Computed values

non-crystalline Si3N4 with 4.3 surface NH2 and 4.3 surface NH per square nanometer, reaction [C2H2N3]* + HfCl4 → Cl* + [C2H2N3]HfCl3 at a full inhibitor layer of 1,2,4-triazole (bound by triazole + NH2* → C2H2N3* + NH3; 3.4 per nm²), less one molecule per cell,, 1.16 nm² slab cell, gas phase at 10 Pa | transition-state theory on optB88-vdW//r²SCAN+rVV10 (remark: not checked against measurements; from a constrained structure, not a true saddle; its edge-sharing tetrahedra may be unusually reactive; one patch of a glass that a learned potential made; the slab has a lower form; with estimated vibrations) | log₁₀ of the net reaction rate per surface site (s⁻¹) at 150 °C, side reactions ignored: -14.1 | log₁₀ of the net reaction rate per surface site (s⁻¹) at 250 °C, side reactions ignored: -8.9 | log₁₀ of the net reaction rate per surface site (s⁻¹) at 350 °C, side reactions ignored: -5.4
fluorine-functionalized amorphous SiO2 at a coverage of 4.1 F/nm², reaction HfCp(NMe2)3 → Hf(C5H5)(NMe2)2* + NMe2* (opening one of the surface's Si-O bonds; HfCp(NMe2)3 = (cyclopentadienyl)tris(dimethylamido)hafnium), 1.45 nm² slab cell, gas phase at 10 Pa | transition-state theory on rev-vdW-DF2//r²SCAN+rVV10 (remark: this method missed its lab check on sticking probabilities; one patch of a glass that a learned potential made; the product can fall back, so it assumes a further step that takes 1 s; the slab has a lower form; with estimated vibrations) | log₁₀ of the net reaction rate per surface site (s⁻¹) at 150 °C, side reactions ignored: -2.1 | log₁₀ of the net reaction rate per surface site (s⁻¹) at 250 °C, side reactions ignored: -5.2 | log₁₀ of the net reaction rate per surface site (s⁻¹) at 350 °C, side reactions ignored: -7.3 | log₁₀ of the net reaction rate per surface site (s⁻¹) at 450 °C, side reactions ignored: -8.7
Ru(0001) (clean surface), reaction Ru(tmm)(CO)3 → Ru(tmm)(CO)2* + CO* (Ru(tmm)(CO)3 = tricarbonyl(trimethylenemethane)ruthenium) at a full inhibitor layer of aniline (bound by aniline → C6H6N* + ½ H2; 1.9 per nm²), less one molecule per cell,, 1.57 nm² slab cell, gas phase at 10 Pa | transition-state theory on optB88-vdW//r²SCAN+rVV10 (remark: not checked against measurements; the product can fall back, so it assumes a further step that takes 1 s; with estimated vibrations) | log₁₀ of the net reaction rate per surface site (s⁻¹) at 150 °C, side reactions ignored: 2.4 | log₁₀ of the net reaction rate per surface site (s⁻¹) at 250 °C, side reactions ignored: 1.9 | log₁₀ of the net reaction rate per surface site (s⁻¹) at 350 °C, side reactions ignored: 1.6
W(110) (clean surface), reaction nPrCOOH → C4H7O2* + H* (by C-H scission; nPrCOOH = butanoic acid), 1.13 nm² slab cell, gas phase at 10 Pa | transition-state theory on rev-vdW-DF2//r²SCAN+rVV10 (remark: this method missed its lab check on sticking probabilities; assumes that the H is carried off; the adsorbed molecule has a nearly broken bond) | log₁₀ of the net reaction rate per surface site (s⁻¹) at 150 °C, side reactions ignored: 4.4 | log₁₀ of the net reaction rate per surface site (s⁻¹) at 250 °C, side reactions ignored: 4.4 | log₁₀ of the net reaction rate per surface site (s⁻¹) at 350 °C, side reactions ignored: 4.4 | log₁₀ of the net reaction rate per surface site (s⁻¹) at 450 °C, side reactions ignored: 4.3
amorphous HfO2 with 6.7 OH per nm², reaction [C4H4N]* + Hf(NMe2)4 → NMe2* + [C4H4N]Hf(NMe2)3 (Hf(NMe2)4 = tetrakis(dimethylamido)hafnium) at a full inhibitor layer of pyrrole (bound by pyrrole + OH* → C4H4N* + H2O; 3.3 per nm²), less one molecule per cell,, 1.19 nm² cell, gas at 10 Pa | transition-state theory on r²SCAN+rVV10 (remark: not checked against measurements; from a constrained structure, not a true saddle; one patch of a glass that a learned potential made; the products lie above the transition state; with estimated vibrations) | log₁₀ of the net reaction rate per surface site (s⁻¹) at 150 °C, side reactions ignored: -4.0 | log₁₀ of the net reaction rate per surface site (s⁻¹) at 250 °C, side reactions ignored: -4.7 | log₁₀ of the net reaction rate per surface site (s⁻¹) at 350 °C, side reactions ignored: -5.2
OH-terminated amorphous Al2O3 (7.2 OH nm⁻²), reaction O-H* + MoF6 → O-MoF5* + HF at a full inhibitor layer of acetic acid (bound by AcOH + OH* → C2H3O2* + H2O; 5.4 per nm²), 1.11 nm² slab cell, gas phase at 10 Pa | transition-state theory on optB88-vdW//r²SCAN+rVV10 (remark: not checked against measurements; from a constrained structure, not a true saddle; its electronic state is in doubt; one patch of a glass that a learned potential made; the constraint may raise the top; the reference layer relaxed to a lower form; the slab has a lower form; the true top may be higher; with estimated vibrations) | log₁₀ of the net reaction rate per surface site (s⁻¹) at 250 °C, side reactions ignored: -23.9 | log₁₀ of the net reaction rate per surface site (s⁻¹) at 400 °C, side reactions ignored: -18.8 | log₁₀ of the net reaction rate per surface site (s⁻¹) at 550 °C, side reactions ignored: -15.6